Computed values

ZrTi3Te8 in R-3m, #166, two-dimensional structure, N = 3 layers / mTASK / vacuum work function 4.60 eV
SrRh2Zn(11-20) in R-3m, #166, 10.9 Å thick film / GGA-PBEsol / vacuum work function 3.86 eV
TiRhP(10-10) in P-62m, #189, 10.8 Å thick film / MS-PBEl / vacuum work function 3.55 eV
In4Se3S, Vac_{In}^{×} center (site 3 of 8) in a sheet, cell size N_atoms = 32 / HSE06 hybrid DFT (remark: doubtful) / vacuum work function 5.91 eV